- (101) surface of α-cristobalite SiO2 with a single-silanol density of 4.9 nm⁻², C atom (in C10H10O3Y; bonded to H, 2 C and Y; C-C 1.41 to 1.42 Å, C-Y 2.61 Å; one of 7 alike) of the adsorbed product of the step O-Y(C5H5)2* + O3 → O-Y(C5H5)(C5H5O3)* (earlier: YCp3 binds at O-H and loses Cp as CpH), surface coverage 0.61 nm⁻²: PBEsol ΔSCF on r²SCAN+rVV10 geometries (remark: not checked against measurements; the product may have lower forms) core-level C 1s binding-energy shift (relative to C bonded to H, 2 C and Y in gaseous YCp3) -0.18 eV